We ran optB88-vdW//r2SCAN+rVV10 on the reaction Mo(CO)6 → Mo(CO)5* + CO* at a full inhibitor layer of trimethoxy(phenyl)silane (bound by SiPh(OMe)3 → SiC9H13O3* + ½ H2; 1.3 per nm²), less one molecule per cell, on clean (110) surface of molybdenum (in-plane cell area 1.54 nm²) (remark: not checked against measurements; from a constrained structure, not a true saddle) and found that its ΔE‡ relative to the separated reactants is -4.66 eV and its inhibitor-induced shift in transition-state energy (inhibited minus uninhibited surface, each at its best site) is -0.34 eV.
We ran ωB97M-V//r2SCAN+rVV10 with a CCSD(T) cluster correction on the reaction Si-H* + SiMe3(NMe2) → Si-NMe2* + SiHMe3 (SiMe3(NMe2) = (dimethylamino)trimethylsilane) on β-Si3N4(0001) with 6.0 Si-H/nm² and 6.0 NH/nm² (in-plane cell area 1.50 nm²) (remark: r2SCAN+rVV10 missed its lab check on barriers) and found that its ΔE‡ relative to the separated reactants is 1.56 eV.
When the reaction O-H* + MoF6 → O-MoF5* + HF at a full inhibitor layer of ethanol (bound by EtOH + OH* → C2H5O* + H2O; 5.4 per nm²) on amorphous Al2O3 with 7.2 OH per nm² (1.11 nm² cell) is calculated with r2SCAN+rVV10 (remark: not checked against measurements; from a constrained structure, not a true saddle; one patch of a glass that a learned potential made; the slab has a lower form), the ΔE‡ relative to the separated reactants is -0.23 eV, the energy barrier with respect to the adsorbed state is 0.52 eV and the inhibitor-induced shift in transition-state energy (inhibited minus uninhibited surface, each at its best site) is 1.02 eV.
When the reaction HfCp(NMe2)3 → Hf(C5H5)(NMe2)2* + NMe2* (HfCp(NMe2)3 = (cyclopentadienyl)tris(dimethylamido)hafnium) at a full inhibitor layer of methanethiol (bound by MeSH → CH3S* + ½ H2; 6.1 per nm²), less one molecule per cell, on clean (111) surface of copper (in-plane cell area 1.48 nm²) is calculated with rev-vdW-DF2//r2SCAN+rVV10 (remark: not checked against measurements; an unconfirmed saddle; the inhibitors move aside, over an unknown barrier), the ΔE‡ relative to the separated reactants is 0.79 eV, the energy barrier with respect to the adsorbed state is 1.55 eV and the inhibitor-induced shift in transition-state energy (inhibited minus uninhibited surface, each at its best site) is 0.98 eV.
When the reaction Si-O + HF → Si-F + H-O of one molecule with one Si-O bond in Al2SiO5 with an amorphous structure (for cleavage of an individual 1.58 Å Si–O bond chosen for a low-lying transition state, target Si bearing 4 O, departing O shared by 1 Si and 1 Al, bridging angle 142°) is calculated with rev-vdW-DF2 on r2SCAN+rVV10 geometries (remark: barely checked against measurements; a learned potential made the glass; other bonds change too; probably about 0.2 eV too low, to judge by coupled cluster on molecules; the search is unsure in glasses with a metal; the highest of 4 saddles; the H passes by way of another atom; the attacked bond doesn't fully break), the TS energy (relative to the isolated molecule and bare glass) is 0.04 eV and the E_TS − E(lowest state of the molecule beside the bond) is 0.73 eV.
We ran rev-vdW-DF2//r2SCAN+rVV10 on the reaction Hf(NMe2)4 → HfC8H24N4(H)* (in which the surface's O-H bond parts, with what it took from the surface in brackets; Hf(NMe2)4 = tetrakis(dimethylamido)hafnium) at a full inhibitor layer of acetylacetone (enol) (bound by Hacac + OH* → C5H7O2* + H2O; 3.3 per nm²), less one molecule per cell, on amorphous HfO2 surface bearing 6.7 OH groups per nm² (in-plane cell area 1.19 nm²) (remark: not checked against measurements; from a constrained structure, not a true saddle; one patch of a glass that a learned potential made; the top may be a constrained point on the way into the layer) and found that its ΔE‡ relative to the separated reactants is -0.04 eV and its inhibitor-induced shift in transition-state energy (inhibited minus uninhibited surface, each at its best site) is 1.83 eV.
We ran rev-vdW-DF2//r2SCAN+rVV10 on the reaction [C4H11O2Si]* + Ru(tmm)(CO)3 → [C4H11O2Si]Ru(tmm)(CO)2* + CO (Ru(tmm)(CO)3 = tricarbonyl(trimethylenemethane)ruthenium) at a full inhibitor layer of butyltrihydroxysilane (bound by Si(nBu)(OH)3 + H* → SiC4H11O2* + H2O; 2.8 per nm²) on amorphous SiO2 surface bearing 4.1 OH groups per nm² (in-plane cell area 1.45 nm²) (remark: not checked against measurements; an unconfirmed saddle; one patch of a glass that a learned potential made; the slab has a lower form) and found that its ΔE‡ relative to the separated reactants is 1.08 eV and its energy barrier with respect to the adsorbed state is 1.67 eV.
When the reaction Sc-O + H2O → Sc-OH + H-O of one molecule with one Sc-O bond in Sc2O3 with an amorphous structure (avg. over 2 typical bond sites) is calculated with PBE0-D3(BJ) on r2SCAN+rVV10 geometries (remark: barely checked against measurements; a learned potential made the glass; probably about 0.2 eV too low, to judge by coupled cluster on molecules; the search is unsure in glasses with a metal; many such bonds gave no path; the molecule may have easier ways to react; at some sites the attacked bond doesn't fully break; at some sites a higher saddle may lie on the way), the TS energy (relative to the isolated molecule and bare glass) is 1.59 eV.
When the reaction Hf(NMe2)4 → C8H23HfN4* + H* (by C-H scission; Hf(NMe2)4 = tetrakis(dimethylamido)hafnium) at a full inhibitor layer of methanesulfonic acid (bound by MeSO3H → CH3SO3* + ½ H2; 6.1 per nm²) on clean (110) surface of tungsten (in-plane cell area 1.48 nm²) is calculated with optB88-vdW//r2SCAN+rVV10 (remark: not checked against measurements; an inhibitor lifts off the surface, over an unknown barrier; an unconfirmed saddle; includes a rearrangement of the surface; the inhibitors move aside, over an unknown barrier), the ΔE‡ relative to the separated reactants is 0.24 eV, the energy barrier with respect to the adsorbed state is 1.20 eV and the inhibitor-induced shift in transition-state energy (inhibited minus uninhibited surface, each at its best site) is 3.16 eV.
We ran r2SCAN+rVV10 on the reaction [C6H6N]* + Ru(C6H6)(chd) → [C6H6N]Ru(C6H6)* + chd (Ru(C6H6)(chd) = (benzene)(1,3-cyclohexadiene)ruthenium) at a full inhibitor layer of aniline (bound by aniline → C6H6N* + ½ H2; 1.9 per nm²) on clean (0001) surface of ruthenium (in-plane cell area 1.57 nm²) (remark: not checked against measurements; from a constrained structure, not a true saddle; the true top may be higher) and found that its ΔE‡ relative to the separated reactants is 0.57 eV and its energy barrier with respect to the adsorbed state is 1.63 eV.
When the reaction MoCl5 → MoCl4* + Cl* at a full inhibitor layer of trimethoxy(phenyl)silane (bound by SiPh(OMe)3 → SiC8H11O2* + CH3O*; 1.1 per nm²) on bare TiN(100) (1.78 nm² cell) is calculated with optB88-vdW//r2SCAN+rVV10 (remark: not checked against measurements; its electronic state is in doubt), the ΔE‡ relative to the separated reactants is -5.55 eV, the energy barrier with respect to the adsorbed state is 0.89 eV, the inhibitor-induced shift in transition-state energy (inhibited minus uninhibited surface, each at its best site) is -0.49 eV and the final-state energy with products adsorbed, relative to reactants at infinite separation is -6.09 eV.
We ran rev-vdW-DF2//r2SCAN+rVV10 on the reaction EtOH → OEt* + H* (by O-H scission; EtOH = ethanol) on hydroxylated monoclinic ZrO2(-111) with 4.5 bridging OH nm⁻² (in-plane cell area 1.33 nm²) (remark: r2SCAN+rVV10 missed its lab check on barriers; a lower path may exist) and found that its ΔE‡ relative to the separated reactants is -0.74 eV.